Crystal  Space group  Method  Mean distance from Zn to its 9 nearest neighbours [Å]
Mn₂ZnGaGe₂  Cmcm  r2SCAN  2.676